Formula & Space group & Method & Lowest optical phonon at the zone centre (negative if imaginary) [cm⁻¹] \\
\hline
TaRh$_2$Ga & I4/mmm & HISS & 133.1 \\